DFT results

m-hafnium oxide, interstitial Rh, in its lowest form at each charge / r²SCAN (remark: the supercell may bias an open shell's anisotropy; not checked against measurements) / formation energy shift per percent of tensile biaxial (001) strain, q = +2, at EF = EV: -130 meV/% / strain sensitivity of the charged-state formation energy at the VBM, q = +2, uniaxial tensile stress along [100], signed per unit tensile strain: -23 meV/%